Calculated properties

crystal & space group & case & functional & remark & result \\
\hline
metallic silver (Ag) & Fm$\bar{3}$m & free-standing (111) slab, 0.71 nm thick,, [1$\bar{2}$1] transport, 3 ML slab, 300 K & RPBE on rescaled r²SCAN geometries & not checked against measurements & width-normalized ballistic conductance 8.14 G₀/nm; ballistic electrical conductance divided by cross-section area 0.865 ×10¹⁵ S/m²; specific ballistic conductance (G/A) divided by its bulk value 1.04; conductivity normalised by its bulk value at the same constant τ 1.02 \\
elemental ruthenium (Ru) & P6$_3$/mmc & free-standing (0001) slab, 0.43 nm thick,, [11$\bar{2}$0] transport, 2 ML slab, 300 K & PBEsol + non-self-consistent spin-orbit coupling on rescaled r²SCAN geometries & not checked against measurements & width-normalized ballistic conductance 8.52 G₀/nm; ballistic electrical conductance divided by cross-section area 1.56 ×10¹⁵ S/m²; specific ballistic conductance (G/A) divided by its bulk value 1.07; conductivity normalised by its bulk value at the same constant τ 0.794 \\
MoP & P-6m2 & free-standing 1.75 nm thick (0001) film, 11 atomic layers, both faces Mo-terminated, with 5.5 F atoms/nm² adsorbed in an ordered layer on the top face, 300 K, current along [11-20] & PBEsol + non-self-consistent spin-orbit coupling on rescaled r²SCAN geometries & not checked against measurements & conductance per unit width in the ballistic limit (Fermi energy shifted by -0.2 eV) 13.5 G₀/nm; conductance per unit width in the ballistic limit (Fermi energy shifted by -0.1 eV) 12.0 G₀/nm; conductance per unit width in the ballistic limit (Fermi energy shifted by +0.1 eV) 12.7 G₀/nm; conductance per unit width in the ballistic limit (Fermi energy shifted by +0.2 eV) 12.4 G₀/nm \\
tungsten monocarbide (WC) & P$\bar{6}$m2 & free-standing (0001) slab, 0.99 nm thick,, 7 atomic layers thick, W-terminated top and bottom, current in the [1$\bar{1}$00] direction at 300 K & PBEsol + non-self-consistent spin-orbit coupling on rescaled r²SCAN geometries & not checked against measurements & width-normalized ballistic conductance 6.77 G₀/nm; ballistic electrical conductance divided by cross-section area 0.530 ×10¹⁵ S/m²; specific ballistic conductance (G/A) divided by its bulk value 1.78; conductivity normalised by its bulk value at the same constant τ 1.79 \\
scandium trialuminide (Al$_3$Sc) & Pm$\bar{3}$m & free-standing (111) slab, 1.42 nm thick,, [10$\bar{1}$] transport, 6 ML slab, 300 K & RPBE on rescaled r²SCAN geometries & not checked against measurements & width-normalized ballistic conductance 6.66 G₀/nm; ballistic electrical conductance divided by cross-section area 0.360 ×10¹⁵ S/m²; specific ballistic conductance (G/A) divided by its bulk value 0.641; conductivity normalised by its bulk value at the same constant τ 0.387 \\
moly disilicide (MoSi$_2$) & I4/mmm & free-standing (001) slab, 1.17 nm thick,, [010] transport at 300 K, 9 atomic layers, two Si-terminated surfaces with an as-cut outer Si–Mo interlayer distance of 1.29 Å & RPBE on rescaled r²SCAN geometries & not checked against measurements & width-normalized ballistic conductance 3.63 G₀/nm; ballistic electrical conductance divided by cross-section area 0.238 ×10¹⁵ S/m²; specific ballistic conductance (G/A) divided by its bulk value 2.13; conductivity normalised by its bulk value at the same constant τ 1.86 \\
molybdenum (Mo) & Im$\bar{3}$m & free-standing (111) slab, 0.91 nm thick,, [10$\bar{1}$] transport, 10 ML slab, 300 K & PBEsol + non-self-consistent spin-orbit coupling on rescaled r²SCAN geometries & not checked against measurements & conductance per unit width in the ballistic limit (Fermi energy shifted by -0.2 eV) 8.22 G₀/nm; conductance per unit width in the ballistic limit (Fermi energy shifted by -0.1 eV) 7.24 G₀/nm; conductance per unit width in the ballistic limit (Fermi energy shifted by +0.1 eV) 6.61 G₀/nm; conductance per unit width in the ballistic limit (Fermi energy shifted by +0.2 eV) 5.72 G₀/nm \\
iridium (Ir) & Fm$\bar{3}$m & free-standing (111) slab, 0.67 nm thick,, thickness: 3 atomic layers, top-side adsorbate: ordered Cl at 7.8 atoms/nm², temperature: 300 K, transport direction: [10$\bar{1}$] & PBEsol + non-self-consistent spin-orbit coupling on rescaled r²SCAN geometries & not checked against measurements; the adsorbed atoms are so close that they probably repel and overlap & width-normalized ballistic conductance 12.1 G₀/nm; ballistic electrical conductance divided by cross-section area 1.41 ×10¹⁵ S/m²; specific ballistic conductance (G/A) divided by its bulk value 0.728; conductivity normalised by its bulk value at the same constant τ 0.445; ballistic conductance relative to the clean film along the same crystal direction 0.699 \\
nickel monoaluminide (NiAl) & Pm$\bar{3}$m & free-standing (100) slab, 0.72 nm thick,, 5 atomic layers, Al-terminated on both sides, ordered N adlayer of 6.1 atoms/nm² on the top surface, T = 300 K, transport along [010] & r2SCAN meta-GGA & not checked against measurements & conductance per unit width in the ballistic limit (Fermi energy shifted by -0.2 eV) 7.69 G₀/nm; conductance per unit width in the ballistic limit (Fermi energy shifted by -0.1 eV) 7.11 G₀/nm; conductance per unit width in the ballistic limit (Fermi energy shifted by +0.1 eV) 7.38 G₀/nm; conductance per unit width in the ballistic limit (Fermi energy shifted by +0.2 eV) 7.37 G₀/nm \\
gold (Au) & Fm$\bar{3}$m & free-standing (111) slab, 2.38 nm thick,, [1$\bar{2}$1] transport, 10 ML slab, 300 K & r2SCAN meta-GGA & not checked against measurements & conductance per unit width in the ballistic limit (Fermi energy shifted by -0.2 eV) 24.9 G₀/nm; conductance per unit width in the ballistic limit (Fermi energy shifted by -0.1 eV) 25.3 G₀/nm; conductance per unit width in the ballistic limit (Fermi energy shifted by +0.1 eV) 26.1 G₀/nm; conductance per unit width in the ballistic limit (Fermi energy shifted by +0.2 eV) 26.4 G₀/nm \\
niobium monophosphide (NbP) & I4$_1$md & free-standing (112) slab, 0.66 nm thick,, 6 atomic layers thick, inequivalent surfaces, Nb termination on top, current in the [11$\bar{1}$] direction at 300 K & PBEsol on rescaled r²SCAN geometries & not checked against measurements; functionals differ widely on its moments & conductance per unit width in the ballistic limit (Fermi energy shifted by -0.2 eV) 3.19 G₀/nm; conductance per unit width in the ballistic limit (Fermi energy shifted by -0.1 eV) 3.88 G₀/nm; conductance per unit width in the ballistic limit (Fermi energy shifted by +0.1 eV) 3.06 G₀/nm; conductance per unit width in the ballistic limit (Fermi energy shifted by +0.2 eV) 3.12 G₀/nm \\
titanium(III) nitride (TiN) & Fm$\bar{3}$m & free-standing (100) slab, 1.48 nm thick,, [011] transport, 7 ML slab, 300 K & r2SCAN meta-GGA & not checked against measurements & conductance per unit width in the ballistic limit (Fermi energy shifted by -0.2 eV) 21.2 G₀/nm; conductance per unit width in the ballistic limit (Fermi energy shifted by -0.1 eV) 22.5 G₀/nm; conductance per unit width in the ballistic limit (Fermi energy shifted by +0.1 eV) 25.6 G₀/nm; conductance per unit width in the ballistic limit (Fermi energy shifted by +0.2 eV) 27.1 G₀/nm \\